DFT results

According to PBEsol on HSE06 bands + SOC, InAl₂N₃ (P3m1) (-1.5% biaxial strain in the (0001) plane) has an orientation-averaged electron mobility at room temperature of 676.3 cm2/V·s, an average electron mobility in the strained plane at room temperature of 582.4 cm2/V·s, an electron mobility perpendicular to the strained plane at room temperature of 864.0 cm2/V·s, a hole mobility at room temperature averaged over x, y and z of 24.39 cm2/V·s, a mean mobility of holes parallel to the strained plane at room temperature of 36.39 cm2/V·s and an out-of-plane hole mobility at room temperature (normal to the strain plane) of 0.396 cm2/V·s. According to PBE, CsCl-type YRh has an electronic density of states near the Fermi level (within about 0.2 eV) of 0.552 states/eV per atom and an average Fermi velocity of 4.814 10⁵ m/s. According to PBE, LuAuGe (P6₃mc) (remark: doubtful) has an electronic density of states near the Fermi level (within about 0.2 eV) of 0.153 states/eV per atom. According to LDA, half-Heusler ScNiSb (remark: doubtful: the gap is so narrow that the bands may be inverted) has a harmonic mean of the directional hole effective masses of 0.366 mₑ. According to PBEsol, ordered CdS₀.₅Se₀.₅ (P-4m2) (-1.6% biaxial strain in the (001) plane) has a harmonic mean of the directional hole effective masses of 0.181 mₑ, a shear modulus (VRH average) of 15.75 GPa, a Hill Young's modulus E_H of 43.39 GPa, an elastic tensor component C11 of 84.97 GPa and an elastic tensor component C12 of 36.72 GPa. According to PBE, ordered Ti₀.₅Hf₀.₅C (I4₁/amd) has a calculated electronic band gap of 0.00 eV. At the PBEsol level, W3Ag (Cmmm) shows a calculated electronic band gap of 0.00 eV. According to PBEsol, 2H delafossite CuGaO₂ has an elastic tensor component C33 of 504.7 GPa, an elastic tensor component C44 of 30.47 GPa, a Poisson's ratio (Voigt–Reuss–Hill average) of 0.337, a longitudinal sound velocity v_l (polycrystalline) of 6.346 km s⁻¹, an aggregate shear-wave velocity V_S of 3.146 km s⁻¹ and a Debye temperature from elastic wave velocities of 474.0 K.